Calculated properties

compound  space group  system  functional  result
CaSb2SnO6  R3  -  HLE16  calculated lowest direct bandgap 3.617 eV
MgZn5Te6  P3m1  +0.8% biaxial strain in the (10-10) plane  DFT (LDA)  calculated lowest direct bandgap 0.964 eV
YCuOS  R-3m  -  GW (G0W0 from r2SCAN)  calculated lowest direct bandgap 2.502 eV
rubidium potassium calcium antimonide (RbKCa2Sb2)  P4mm  -  DFT-r2SCAN  calculated lowest direct bandgap 2.019 eV
Zn3S2Se  R3m  +1.5% biaxial strain in the (0001) plane  DFT (LDA)  calculated lowest direct bandgap 1.723 eV
In7PAs6  R3m  -  DFT-HSE06  calculated lowest direct bandgap 0.474 eV
Ba2SeH2  I4/mmm  (100) in-plane biaxial strain of +1%  DFT-HSE06  calculated lowest direct bandgap 2.888 eV; strain energy 1.287 meV atom⁻¹; direction-averaged in-plane stress σ_ip (positive for tension) 0.832 GPa
tin cadmium telluride (SnCd3Te4)  I-42m  -  HISS+SOC  calculated lowest direct bandgap 1.981 eV